First-principles data

orthorhombic Cu₃Ge by r2SCAN → B_0 144 GPa
Rb3AuPb4 in Pmmn by r2SCAN → c-axis electron effective mass 0.31 mₑ, electron effective mass m_e* along the a direction 0.54 mₑ, conduction-band effective mass along b 0.70 mₑ
HfGe₂ in No. 70 by r2SCAN → reflectance at a wavelength of 450 nm 56 %, reflectance at a wavelength of 550 nm 54 %, reflectance at a wavelength of 633 nm 56 %, reflectance at a wavelength of 650 nm 56 %
SbP4O12 in P21 by r2SCAN → m_h* along b 2.8 mₑ, valence-band hole effective mass at an angle of 2° to a 6.5 mₑ, m_h* (2° from c*) 20 mₑ
La₇BBr₁₂ in No. 148 by r²SCAN+rVV10 → conduction-band effective mass 1.10 mₑ
MgTiPd2Ga2 in P-3m1 by r2SCAN → atomic volume 16 Å³ per atom
Rb6U2Mo4O21 in P-1 by r²SCAN shifted to the HSE06 gap + SOC → index of refraction at 589 nm along a principal axis tilted 41° from a 1.86, refractive index at 16° from [001] at a wavelength of 589 nm 1.88, refractive index for 589 nm light polarised at an angle of 50° to the b-axis 1.89
Bi₃Sn₄ in No. 166 by r²SCAN+rVV10 → electronic density of states N(E_F) with SO coupling 0.45 per eV per atom
Tl₂H₂Te in No. 166 by r²SCAN+rVV10 → barycentre of the filled part of the Te 5s band referenced to the valence band edge E_v -10.97 eV, per-atom electron population of the occupied Te(5p) states 4.4, barycentre of the filled part of the Te 5p band referenced to the valence band edge E_v -2.29 eV
PtPdNiFe in No. 119 by r2SCAN → electric field gradient V_zz at Fe -2.59 ×10²¹ V/m², asymmetry parameter of the electric field gradient at Fe 0.00, electric field gradient V_zz at Ni 1.49 ×10²¹ V/m², asymmetry parameter of the electric field gradient at Ni 0.00, Ni quadrupolar coupling constant C_Q (absolute value) 5.83 MHz, highest NQR transition frequency for Ni 2.91 MHz
TiCo2Sn2 in Pmmn by r2SCAN → B_0 136 GPa
Ba2Mg3In in R-3m by r2SCAN → elastic stiffness C11 49.4 GPa, elastic stiffness C12 17.7 GPa, elastic stiffness C13 13.9 GPa, elastic stiffness C33 48.6 GPa, elastic stiffness C44 15.9 GPa, elastic stiffness C14 1.0 GPa
NaTlSrF6 in P-31c by r2SCAN → atomic volume 17 Å³ per atom
Ni₆ZrGe₆ in No. 191 by r2SCAN → interband contribution to ε_2 at 3 eV 14, interband contribution to ε_2 at 5 eV 15
RuMgSi in No. 69 by r2SCAN → calculated VBM–CBM gap 0.0 eV
BiYTe₃ in No. 160 by HSE06 → calculated VBM–CBM gap 1.4 eV
Pt₄Pd₃Fe₂ in No. 12 by r2SCAN → net magnetization 1.0 μB per atom
Bi₂CaO₄ in No. 12 by r2SCAN → Bi quadrupolar coupling constant C_Q (absolute value) 577 MHz, highest NQR transition frequency for Bi 95.3 MHz
Ir₃CoFe in No. 160 by r2SCAN → ρλ along the worst axis 16.3 ×10⁻¹⁶ Ω m², spin polarization of the current 3 %
SnMgSr in No. 189 by r2SCAN → elastic stiffness C11 76.9 GPa, elastic stiffness C12 16.5 GPa, elastic stiffness C13 22.0 GPa, elastic stiffness C33 80.2 GPa, elastic stiffness C44 36.6 GPa
NiIr4ZnGa2 in P4/mmm by r2SCAN → Zn quadrupolar coupling constant C_Q (absolute value) 0.163 MHz, highest NQR transition frequency for Zn 0.049 MHz
Al₂CuPtNi₂Ti₂ in No. 115 by r2SCAN → electronic density of states N(E_F) with SO coupling 0.57 per eV per atom, E_coh (SOC) 4.99 eV/atom
PuPbTl₂Br₈ in No. 10 by r²SCAN+rVV10 → ΔE_hull 80 meV per atom, crystal binding energy relative to isolated atoms 3.14 eV/atom, density ρ 5.57 g/cm³, heat of formation with spin-orbit effects included -1.151 eV/atom
HfCrCuS₄ in No. 3 by r2SCAN → Cu–S nearest-neighbor distance 2.35 Å, Cr–S nearest-neighbor distance 2.41 Å, Hf–S nearest-neighbor distance 2.49 Å